Crystal & Space group & System & Method & Remark & Result \\
\hline
baddeleyite-type hafnium(IV) oxide & - & Si(Hf)-Si(Hf) pair, q = 0, point group C1 & DFT (r2SCAN) & - & average Si–O bond length (3 bonds) for the defect Si atom closer to its nearest O 1.660 angstrom; ⟨d(Si–O)⟩ (3 neighbors, defect Si with the larger minimum Si–O distance) 1.749 angstrom; net spin magnetic moment 0 μ_B \\
monoclinic ZrO2 & P21/c & Si on Zr's site next to Ti on Zr's site, charge 0, C1 symmetry & DFT (r2SCAN) & the structure may be metastable in r2SCAN & mean Si–O distance (defect Si to 3 O neighbours) 1.650 angstrom; net spin magnetic moment 0 μ_B \\
alpha-Al2O3 & R-3c & Si on Al's site, charge +1, C3 symmetry & RPBE at r2SCAN's lattice & - & mean Si–O distance (defect Si to 3 O neighbours) 1.770 angstrom \\